Calculated properties

Task: estimate the the study of adsorption in BEEF-vdW (on RPBE's structures) result for the (001) face of InBaLi2 (Pmmn, orthorhombic).
Answer: σ(E_ads) of COOH from the BEEF-vdW ensemble 0.39 eV, σ_BEEF-vdW(ΔE_ads(COOH) − ΔE_ads(HCOO)) 0.14 eV and σ(E_ads) of HCOO from the BEEF-vdW ensemble 0.31 eV

Q: What does r²SCAN give for ZnMg4O5 (I4/m, tetragonal)?
A: The theoretical band gap is 4.13 eV.

Q: What does r²SCAN+rVV10 give for CaCoOSe (P63mc)?
A: The elastic shear modulus is 33 GPa and the Young modulus is 87 GPa.

Q: What does r²SCAN give for the (11-20) face of CuYCaAs2 (P6_3mc, hexagonal)?
A: The VBM depth below vacuum is 4.12 eV.